Calculated properties

| Formula | Symmetry | Case | Functional | Remark | Result |
|---|---|---|---|---|---|
| Mg2Y6C | C2/m | (110) surface, 11.4 Å film | DFT-PBEsol | - | surface energy 1.01 J/m² |
| Ag2HgSiSeTe3 | Cm | (010) surface, 4.4 Å film | hybrid DFT (HSE06) | - | calculated smallest direct gap 2.417 eV |
| V<sub>11</sub>Ru intermetallic | C2/m, monoclinic | substitutional Fe on the vanadium site (Fe<sub>V</sub>) (site 3 of 5), 1 out of 22 | BEEF-vdW | doubtful: it includes the strain energy of another functional's geometry | substitution energy -0.48 eV |
| Ti<sub>5</sub>Sn<sub>4</sub> intermetallic | P6<sub>3</sub>/mcm, hexagonal | neutral vacancy on the Sn sublattice (V<sub>Sn</sub>) (9-fold site), Ti-rich case, periodic cell with 36 atoms | hybrid DFT (HSE06) | doubtful: it includes the strain energy of another functional's geometry | defect formation energy 3.04 eV |
| Ga6Te4SeS | - | sheet | DFT (LDA) | doubtful | electron affinity 3.97 eV |
| Zr<sub>2</sub>PdCu<sub>3</sub>In<sub>2</sub> intermetallic | P-4m2, tetragonal | neutral vacancy on the Pd sublattice (V<sub>Pd</sub>), 32-atom supercell | DFT (r2SCAN) | - | mean outward shift of the defect site's first shell of neighbours -0.089 Å; largest shift of a host atom 0.118 Å |
| hafnium titanium palladium antimonide (Hf<sub>4</sub>Ti<sub>2</sub>PdSb) | Pm, monoclinic | - | WC | - | density of states within about 0.4 eV of the Fermi level 1.049 states/eV per atom |
| CoPdAu<sub>2</sub>Sn<sub>4</sub> intermetallic | C2/m, monoclinic | - | DFT-PBEsol | - | volume 19.9 Å³ per atom |
| BaPdCuGa2 | P4/nmm | (110) surface, 8.7 Å film | DFT (r2SCAN) | - | mean distance to the nearest neighbour 2.652 Å; distance between the film's outermost nuclei 6.687 Å; shortest distance between two atoms 2.433 Å |
| Cu2MoBr6 | R-3 | - | HSE03 | - | largest spin moment on one atom 1.780 μB |
| hafnium zirconium titanium sulfide (Hf<sub>2</sub>ZrTiS<sub>8</sub>) | P3m1, trigonal | neutral vacancy on the S sublattice (V<sub>S</sub>) (site 6 of 8), 36-atom supercell | r²SCAN+D3(BJ)-ATM | - | net spin moment of the cell 1.982 μB; largest spin moment on one atom 0.529 μB |
| Sc<sub>5</sub>ZrRu<sub>6</sub> intermetallic | C2/m, monoclinic | substitutional Y on the Sc site (Y<sub>Sc</sub>) (site 3 of 3), 1 out of 10 | DFT (r2SCAN) | - | substitution energy 0.73 eV |